First-principles data

With PBEsol+DMFT, we obtain for SrRuFeO6 [P312] a largest screened d-shell local moment in the paramagnetic phase of 2.893 Bohr magnetons and a maximum instantaneous local moment of a d shell of 3.139 Bohr magnetons.
Calculations on NbMn4Co [F-43m] with PET-OMat-S (machine-learned potential) (remark: without LO-TO splitting) yield an ω_max(Γ) of 320 cm⁻¹.
Calculations on HfZr2STe5 [Cm] (biaxially strained by -1% in the (001) plane) with r2SCAN+rVV10 yield a near-Fermi-level density of states (DOS, window half-width ≈ 0.2 eV) of 0.179 states/eV per atom.
Calculations on Gd2Pd6In [P-3m1] with PBEsol (remark: without LO-TO splitting) yield an ω_max(Γ) of 260 cm⁻¹.
With HSE06, we obtain for wurtzite CdTe [P63mc] (strained +3% in shear between [0001] and [11-20]) an average distance from each atom to its closest neighbor of 2.837 Å, a shortest Te–neighbor distance in the first coordination shell of 2.837 Å and a maximum first-shell bond length around tellurium of 2.847 Å.
With PBEsol, we obtain for Ni3AuSn2 [P63/mmc] (biaxially strained by +1.5% in the (0001) plane) a volume per atom of 17 Å3/atom.
Calculations on NbSi5C6 [P-4m2] with PBEsol yield a bulk modulus of 214 GPa.
With PBEsol, we obtain for YSc2GaN4 [P1] (P1 order with 54% unlike pairs) (remark: doubtful: it relaxed to a cell whose proportions differ from the given one's by over 8%) a conduction-band effective mass of 0.31 m0.
Calculations on Ag2HfSO6 [Fm-3m] (at 10 GPa) with LAK (remark: doubtful) yield a harmonic average of the effective mass of holes over crystal directions of 3.803 m0.
Calculations on PbS3 [P21/m] (P = 1.5 GPa) with TASK yield an optical transition energy (median) of 2.337 eV.
With PBEsol+D3(BJ), we obtain for C4H4N8 [P21/c] (remark: doubtful) a harmonic average of the effective mass of holes over crystal directions of 3.709 m0.
With r2SCAN+D4, we obtain for CBrN [I4mm] a calculated energy band gap of 5.3 eV.
Calculations on TiAl5TaMn2 [Cm] with PBEsol yield a near-Fermi-level density of states (DOS, window half-width ≈ 0.2 eV) of 0.693 states/eV per atom.
Calculations on AgFeSnSe4 [Imma] (biaxially strained by +2% in the (001) plane) with PBEsol yield a near-Fermi-level density of states (DOS, window half-width ≈ 0.4 eV) of 0.631 states/eV per atom, a spin polarisation of the electronic states near the Fermi level of -48.94 %, a maximum spin magnetic moment on a single atom of 0.929 Bohr magnetons, a strain-induced change in total energy of 3.948 meV per atom and an average in-plane stress (tensile positive) of 1.482 GPa.
With PBEsol, we obtain for MgGaAlSe2TeS [P1] a calculated minimum vertical band gap of 1.876 eV.
Calculations on AlSbSiS [P3m1] with rev-vdW-DF2 yield a volume per atom of 26 Å3/atom.
With HSE06+BSE, we obtain for Cd3SiS2F6 [P-3m1] (on the lattice of Hg3SiS2F6) a real part of the complex refractive index at 589 nm with excitonic effects of 2.007.
Calculations on MgY2SiSe6 [R-3] with PBEsol yield a volume per atom of 24 Å3/atom.
With MACE-MPA-0 (machine-learned potential), we obtain for Cu2SiTe3 [Imm2] a volume per atom of 27 Å3/atom.
Calculations on Co2Ni3 [I4/mmm] (in the Rh2Ni3 lattice) with WC yield a net spin moment of 1.1 μB per atom.
With PBEsol, we obtain for La3Pd4Cd4 [Immm] a lowest q = 0 optical phonon frequency ν_opt (minus sign if imaginary) of 50.64 cm⁻¹.
With r²SCAN, we obtain for Li3AsO4 [P-43n] a lowest photon energy hν with α ≥ 10 μm⁻¹ of 5.662 eV, a reflectivity R(λ = 589 nm) of 7.224 %, a 589 nm refractive index of 1.735, an extinction coefficient at 589 nm of 0.000, a 193 nm refractive index of 2.104 and an extinction coefficient at 193 nm of 0.321.
Calculations on VSi3C4 [R3m] with r²SCAN yield a volume per atom of 11 Å3/atom.
With SevenNet-0 (machine-learned potential), we obtain for PbSnZnSe3 [I4mm] a lowest q = 0 optical phonon frequency ν_opt (minus sign if imaginary) of -106.2 cm⁻¹.